DFT results

We ran r²SCAN on a neutral krypton interstitial defect in Zr<sub>4</sub>GeSi [No. 124] (periodic cell with 24 atoms) and found that its largest shift of a host atom is 0.515 Å.
When a neutral native nitrogen interstitial in In<sub>6</sub>Al<sub>2</sub>N<sub>5</sub>P<sub>3</sub> [No. 8] (periodic cell with 32 atoms) is calculated with r²SCAN, the largest shift of a host atom is 0.494 Å.